First-principles data

gaseous CoCp(NMe3) (name: (cyclopentadienyl)(trimethylamine)cobalt) was studied in ωB97M-V//ωB97X-D3(BJ) (remark: the ion is at best metastable), where its contribution of cobalt 4s atomic orbitals to the molecular orbital holding the excess electron in the dissociated anion equals 73 %, its proportion of the fragmented anion's extra-electron orbital not accounted for by shells occupied in the isolated atoms equals 22 % and its RMS radius of the excess-electron orbital in the fragmented anion equals 2.3 Å.